Calculated properties

When a C dangling bond (backed by three Si, a C adatom over a second-layer C) with N in place of the C near the interface of SiO2 on the polar faces of 4H-SiC (a-SiO2, 0.4 Å from interface 1 with the Si-terminated (0001) face of 4H-SiC) is calculated with DFT (r2SCAN) (remark: one site in one model; one charge is only metastable; includes a wider rearrangement of the stack; the same calculation in HSE06 missed its lab check), the transition level above valence band of 4H-SiC (-1/-2) is 2.82 eV.

We ran HISS on an O vacancy near the interface of HfO2 on Si(001) (1.1 Å into the amorphous HfO2 from interface 1, the upper (001) face of Si against HfO2, total charge +1, reaction: H in the O vacancy → the vacancy + H on a nearby anion) (remark: one path at one site in one model; not checked against measurements) and found that its forward barrier is 1.72 eV.

When a V_Si-B_Si pair in 4H-silicon carbide (at two h-type Si lattice sites, spin moment 2 μB in the -1 charge state and 3 μB in the -2 charge state, the -1 state being metastable rather than the lowest-energy form) is calculated with DD-r²SCAN (remark: may be a broken-symmetry spin state; the spin is unsure; the pair isn't bound at some charges), the mass-weighted displacement ΔQ between the charge states (-1/-2) is 0.69 amu^½ Å and the largest displacement of an atom between the charge states (-1/-2) is 0.08 Å.

We ran a collision-limit estimate on ωB97M-V//PBE0-D3(BJ) on the gas-phase reaction MnCp(CO)2(NCMe) → MnCp(CO)2 + MeCN (NCMe: acetonitrile) (remark: not checked against measurements; unsure, as CCSD(T) disagrees; a ground state's spin is unsure) and found that its log10 of an upper bound on the high-pressure rate constant in s⁻¹ (200 °C) is 7.9, its log10 of an upper bound on the high-pressure rate constant in s⁻¹ (300 °C) is 9.8 and its log10 of an upper bound on the high-pressure rate constant in s⁻¹ (400 °C) is 11.2.

When the B20 CoSi(001) / 4 atomic planes of rock-salt TiN(001) / B20 CoSi(001) junction (stack listed bottom to top, 1:2:1 surface unit cells, maximum strain 2.4%, twist between close-packed rows of successive crystals 23° then 23°) is calculated with RPBE (remark: the same calculation in r2SCAN missed its lab check; an idealized interface), the work of adhesion (between the TiN and the upper CoSi) is 1.56 J/m².

When MoF5* on the Si-terminated hexagonal MoSi2(10-11) surface is calculated with r²SCAN+rVV10//rev-vdW-DF2 (remark: the same calculation in rev-vdW-DF2 missed its lab check on binding energies; the surface itself rearranges), the harmonic free energy of adsorption at 10 Pa (200 °C) is -1.46 eV, the harmonic free energy of adsorption at 10 Pa (300 °C) is -1.16 eV and the harmonic free energy of adsorption at 10 Pa (400 °C) is -0.86 eV.

When SiH4 adsorbed on Si-terminated ZrSi2(021) (axes c < a < b) is calculated with detailed balance with unit sticking on r²SCAN+rVV10//rev-vdW-DF2 (remark: the same calculation in rev-vdW-DF2 missed its lab check on binding energies), the log10 of the desorption rate constant in s⁻¹ (200 °C) is 11.6, the log10 of the desorption rate constant in s⁻¹ (300 °C) is 12.1 and the log10 of the desorption rate constant in s⁻¹ (400 °C) is 12.4.

We ran ωB97M-V/SMD//B3LYP-D4 with 12 explicit outer waters on the ligand-exchange equilibrium [NbOF4(H2O)]⁻ + HF ⇌ [NbF5(OH)]⁻ + H2O in water (remark: not checked against measurements, and ωB97M-V/SMD's mean absolute error on binding constants is 1.8 log units) and found that its log10 of the equilibrium constant at 25 °C is -1.5 and its standard Gibbs energy of reaction at 25 °C is 8.8 kJ/mol.

We ran DFT (PBEsol) on the band of the O-H stretch of OH bonded to Si (3 modes per cell) at the reacting site before the step O-H* + HfCl4 → O-HfCl3* + HCl on OH/H-terminated Si(100)-(2×1) (one of each per dimer, all OH on the same side of the dimer row) (computational cell 1.2 nm² in area) and found that its harmonic wavenumber (intensity-weighted mean) is 3675 cm-1.

When polar orthorhombic HfO2 containing Zr on 75% of the cation sites in a planar arrangement, adjacent cation planes normal to the a axis being filled in turn (Zr24Hf8O64 supercell, cell shape and volume relaxed to zero stress) is calculated with r²SCAN+rVV10, the mean static permittivity (at fixed strain) is 23.9, the static permittivity along the long axis a (at fixed strain) is 20.7, the static permittivity along b (at fixed strain) is 25.9 and the static permittivity along the polar axis c (at fixed strain) is 25.2.

We ran LAK on r²SCAN geometries on an In atom (neighbours O at 2.07, 2.10, 2.13, 2.19, 2.20 and 2.30 Å; nearest metal In at 3.17 Å; 2.67 Å from the defect) at interstitial H (charge 0; as H on metal; nearest metals Ga at 1.9 Å, Ga at 2.5 Å, In at 2.7 Å, Ga at 2.7 Å and In at 2.7 Å) in amorphous InGaO_x (In/Ga = 1/1) (remark: a learned potential made the glass; the isotropic part lacks core polarization; this form is never the stable one in HSE06) and found that its isotropic ¹¹⁵In hyperfine coupling is -51.1 MHz, its principal ¹¹⁵In hyperfine value (smallest in size) is -50.7 MHz, its principal ¹¹⁵In hyperfine value (middle in size) is -50.9 MHz and its principal ¹¹⁵In hyperfine value (largest in size) is -51.8 MHz.

When an O atom (neighbours Ga at 1.84 Å (which has 4 O), Zn at 1.89 Å (4 O), Zn at 1.96 Å (4 O)) in low-density a-InGaZnO4 (ρ = 5.53 g/cm³) (sample 1, generated by quenching, no defect introduced, smeared by 1 eV, energy axis anchored to the peak position measured for ZnO) is calculated with LAK with a full core hole on r²SCAN geometries (remark: not checked against measurements; a learned potential made the glass), the peak cross-section of the O K-edge absorption (1st of 2 peaks) is 1.16 Mb and the peak cross-section of the O K-edge absorption (2nd of 2 peaks) is 0.73 Mb.